formula	case	theory	mean anion travel with respect to the cation sublattice [Å]	effective charge of an anion over its travel [e]
In-doped polar orthorhombic HfO2 (Pca2₁) with In on 6.25% of cation sites and charge-compensating vacancies on 1.56% of O sites	(111) film at 0% biaxial strain, one quasi-random Hf30In2O63 cell, uniform polarization reversal through the tetragonal structure	r²SCAN+rVV10	0.543	-1.95